Calculated properties

Li-Y co-doped wurtzite ZnO with 8.33% Li and 8.33% Y on the cation sites, no applied stress, one SQS realization with cell contents Zn₄₀Li₄Y₄O₄₈ by r²SCAN (remark: not checked against measurements) => ε_11^S (static, ⊥ c) 9.17, κ_33 (static, fixed strain) 12.50
wurtzite Zn0.67Mg0.33O with Ga on 4.17% of the cation sites and compensating vacancies on 2.08% of the cation sites, stress-free, one quasi-random Zn29Mg16Ga2O48 cell by r2SCAN+rVV10 (remark: not checked against measurements) => ε_11^S (static, ⊥ c) 7.32, κ_33 (static, fixed strain) 8.68
wurtzite Zn0.67Mg0.33O with Be on 4.17% of the cation sites, stress-free, one quasi-random Zn30Mg16Be2O48 cell by HSE (remark: not checked against measurements) => ε_11^S (static, ⊥ c) 7.14, κ_33 (static, fixed strain) 8.11
In-Gd co-doped wurtzite AlN with 8.33% In and 8.33% Gd on the cation sites, no applied stress, one SQS realization with cell contents Al₄₀In₄Gd₄N₄₈ by HSE => ε_11^S (static, ⊥ c) 8.79, κ_33 (static, fixed strain) 10.42
Be-Ge co-doped wurtzite GaN with 4.17% Be and 4.17% Ge on the cation sites, no applied stress, one SQS realization with cell contents Ga₄₄Be₂Ge₂N₄₈ by GGA-PBEsol (remark: not checked against measurements) => ε_11^S (static, ⊥ c) 10.18, κ_33 (static, fixed strain) 11.27
wurtzite GaN with Ca on 8.33% of the cation sites and Nb on 4.17% of the cation sites, stress-free, one quasi-random Ga42Ca4Nb2N48 cell by HSE (remark: not checked against measurements) => ε_11^S (static, ⊥ c) 10.06, κ_33 (static, fixed strain) 11.30
Sr-Si co-doped wurtzite GaN with 25% Sr and 25% Si on the cation sites, no applied stress, one SQS realization with cell contents Ga₂₄Sr₁₂Si₁₂N₄₈ by r²SCAN (remark: not checked against measurements) => ε_11^S (static, ⊥ c) 13.69, κ_33 (static, fixed strain) 18.89
wurtzite-type ZnS with magnesium substituted on 4.17% of the cation sites, no applied stress, one SQS realization with cell contents Zn₄₆Mg₂S₄₈ by DFT-LDA (remark: not checked against measurements) => ε_11^S (static, ⊥ c) 8.41, κ_33 (static, fixed strain) 8.91, optical dielectric constant normal to the c-axis 5.99, ε_∞ parallel to c 6.12